DFT results

When the recoil ejection of Cl from the surface of initially clean Al(111) with 1.2 Cl atoms added per nm² (kick along the outward normal to the Cl atom, which has 1 Cl-Al bond to the surface and is outermost, 0.83 nm² cell at 0 K, one trajectory after a recoil of 4.799 eV) is calculated with r²SCAN molecular dynamics (remark: the fragment may still share charge with the slab where its flight was stopped), the restoring force on the chlorine atom at t = 104.15 fs is 0.22 eV/Å.
When the reaction Nb(CH3)3Cl2* → Nb(CH3)2Cl2* + CH3* on Si-terminated NbSi2(10-12) precovered with 6.5 CH3 per nm² (1.53 nm² cell) is calculated with harmonic transition-state theory on RPBE//rev-vdW-DF2 (remark: the surface itself rearranges; the barrier may be far too high, as the path may not begin at the reactant's lowest pose; the saddle has no imaginary mode on a rigid slab; the layer rearranges into a higher form than its reference, and a lower one may exist; may include a further rebuilding of the surface; may be too fast, as any rise to the separated fragments isn't counted; the reactant is unbound in this method, so this means little), the log₁₀ of the forward rate constant kf (s⁻¹) at 200 °C is -33.0, the log₁₀ of the forward rate constant kf (s⁻¹) at 300 °C is -25.9 and the log₁₀ of the forward rate constant kf (s⁻¹) at 400 °C is -21.0.
When Ni2Si in Pnma (Co2Si-type structure, axes b < a < c, in tension along [001], other stresses relaxed) is calculated with r2SCAN, the σ_true (tension, ε = 15%) is 15.0 GPa, the σ_true (tension, ε = 17.5%) is 16.0 GPa, the σ_true (tension, ε = 18.3%) is 16.1 GPa, the σ_true (tension, ε = 18.8%) is 16.2 GPa and the σ_true (tension, ε = 19.1%) is 16.0 GPa.
When the vacancy–calcium complex (V_Al–Ca_Al) in alpha-aluminum(III) oxide (charge -3, spin 1/2, about C1 symmetry, nucleus: O with 4 Al at 1.87 to 2.05 Å, 2.74 Å from the atom with the most spin) is calculated with r²SCAN on HSE06 geometries (remark: in a test radical the isotropic part was over 25% off the all-electron value), the ¹⁷O Fermi contact term is -7.92 MHz and the A_dip(¹⁷O) (A∥ = A_iso + 2A_dip) is -6.73 MHz.